AlClF2 adsorbed on the Al/Ni-terminated NiAl(110) surface
functional: rev-vdW-DF2
remark: this method missed its lab check
adsorption energy E_ads (negative = bound): -1.90 eV
ΔE_form (ref. Al(s), HCl(g), HF(g), H2(g)): -5.39 eV

Rh(CH2CHCH2)3 adsorbed on Rh(111) precovered with 3.2 CH2CHCH2 per nm², 1.57 nm² cell
functional: r2SCAN+rVV10//rev-vdW-DF2
remark: the same calculation in rev-vdW-DF2 missed its lab check on clean surfaces; the slab's lower magnetic state isn't used
adsorption energy E_ads (negative = bound): -0.52 eV

H2S adsorbed on an amorphous Si3N4 surface carrying 4.3 NH2 and 4.3 NH groups per nm², associative (non-dissociative) adsorption at 0.86 nm⁻²
functional: RPA+rSE@PBEsol//r2SCAN+rVV10
remark: not checked against measurements; one small patch, and a learned potential made the glass; the surface is metastable, as it has a lower form
adsorption energy (negative if bound): -0.43 eV

SiHCl3 surface species on C54-TiSi2(131) with Si and Ti in the outermost layer (axis lengths a < b < c)
functional: RPBE//rev-vdW-DF2
remark: the same calculation in rev-vdW-DF2 missed its lab check
adsorption energy E_ads (negative = bound): -0.01 eV
formation energy relative to HCl(g), SiH4(g) and H2(g): -2.15 eV

H2/fluorinated β-Ga2O3(010) (F_t 2.9 nm⁻², F_br 8.7 nm⁻²), associative (non-dissociative) adsorption at 0.73 nm⁻²
functional: RPBE-D3//r2SCAN+rVV10
remark: not checked against measurements; the surface is metastable, as it has a lower form
adsorption energy (negative if bound): -0.12 eV

AlMe3 adsorbed on bare anatase TiO2(001), associative (non-dissociative) adsorption at 0.78 nm⁻²
functional: r2SCAN+rVV10
remark: not checked against measurements; the real surface's reconstruction is left out; counts from the monomer, though the vapour can be largely dimers; at best metastable, as a reacted form is lower in r2SCAN+rVV10; a bond of the surface opens
adsorption energy (negative if bound): -2.48 eV

adsorbed CF2 on Si(111):H with every surface Si site bearing one H, associative (non-dissociative) adsorption at 0.87 nm⁻²
functional: HSE06-D3//r2SCAN+rVV10
remark: not checked against measurements; at best metastable, as a reacted form is lower in r2SCAN+rVV10
adsorption energy (negative if bound): -0.12 eV

EtI adsorbed on amorphous SiO2 with 4.1 Si-CH3 per nm², associative (non-dissociative) adsorption at 0.69 nm⁻²
functional: RPBE-D3//r2SCAN+rVV10
remark: not checked against measurements; one small patch, and a learned potential made the glass
adsorption energy (negative if bound): -0.53 eV

NbCl5 adsorbed on the fluorinated m-HfO2(-111) surface with a surface F density of 18.3 nm⁻², associative (non-dissociative) adsorption at 0.76 nm⁻²
functional: r2SCAN+rVV10
remark: not checked against measurements; partly dissociated, with a bond stretched by over 18%; the surface is metastable, as it has a lower form; a bond of the surface opens
adsorption energy (negative if bound): -1.16 eV

adsorbed HBr on Mo(110) with preadsorbed Br at 3.6 atoms/nm², surface cell area 1.12 nm²
functional: r2SCAN+rVV10//rev-vdW-DF2
remark: the same calculation in rev-vdW-DF2 missed its lab check on clean surfaces
adsorption energy E_ads (negative = bound): -0.61 eV
change in adsorbate binding energy from the clean surface (positive = weakened, negative = strengthened): -0.03 eV

adsorbed SiH4 on Ge(111):Cl with every surface Ge site bearing one Cl, associative (non-dissociative) adsorption at 0.80 nm⁻²
functional: HSE06-D3//r2SCAN+rVV10
remark: not checked against measurements
adsorption energy (negative if bound): -0.18 eV

HF adsorbed on Si-terminated tetragonal MoSi2(112)
functional: RPBE//rev-vdW-DF2
remark: the same calculation in rev-vdW-DF2 missed its lab check
adsorption energy E_ads (negative = bound): -0.09 eV